First-principles data

[r2SCAN meta-GGA] CuAgCdSiTe₄ in #5: formation energy referenced to the I4̄2m phases of Cu₂CdSiTe₄ and Ag₂CdSiTe₄ = 0.415 meV/atom
[WC] Cu₃AgCd₂Si₂Te₈ in #5 (remark: doubtful: it includes the strain energy of another functional's geometry): formation energy referenced to the I4̄2m phases of Cu₂CdSiTe₄ and Ag₂CdSiTe₄ = 2.335 meV/atom